Simulation summary

At the optB88-vdW//rev-vdW-DF2 level, CH2CHCCHCHCHC adsorbed on the Rh(111) surface (remark: the same calculation in rev-vdW-DF2 missed its lab check) shows a formation energy relative to CH4(g) and H2(g) of 5.96 eV.